Computed values

transition-state theory on r2SCAN+rVV10 predicts that the reaction HfCp(NMe2)3 → C11H22HfN3* + H* (by C-H scission; HfCp(NMe2)3 = (cyclopentadienyl)tris(dimethylamido)hafnium) at a full inhibitor layer of butanal (bound by butanal → C4H7O* + ½ H2; 4.0 per nm²), less one molecule per cell, on pristine W(110) (1.48 nm² cell, gas at 10 Pa) (remark: not checked against measurements; with estimated vibrations) has a Arrhenius activation energy of the reaction from the adsorbed state (250 °C) of 0.34 eV, a log10 of the prefactor of the reaction from the adsorbed state in s⁻¹ (250 °C) of 8.2, a log10 of the rate constant of the reaction from the adsorbed state in s⁻¹ (250 °C) of 5.0 and a log10 of the reaction probability per collision (250 °C) of -5.1.
transition-state theory on ωB97M-V//r2SCAN+rVV10 predicts that the reaction [CH3O3S]* + Mo(CO)6 → [CH3O3S]Mo(CO)5* + CO at a full inhibitor layer of methanesulfonic acid (bound by MeSO3H + OH* → CH3SO3* + H2O; 3.4 per nm²) on amorphous SiO2 with 4.1 OH per nm² (1.45 nm² cell, gas at 10 Pa) (remark: not checked against measurements; one patch of a glass that a learned potential made; the slab has a lower form; with estimated vibrations) has a Arrhenius activation energy of the reaction from the adsorbed state (250 °C) of 1.43 eV, a log10 of the rate constant of the reaction from the adsorbed state in s⁻¹ (250 °C) of -0.9, a log10 of the reverse rate constant in s⁻¹ (250 °C) of 7.4, a Arrhenius activation energy of desorption of the gaseous product (250 °C) of 0.10 eV, a log10 of the rate constant of desorption of the gaseous product in s⁻¹ (250 °C) of 12.6 and a log10 of the reaction probability per collision (250 °C) of -11.8.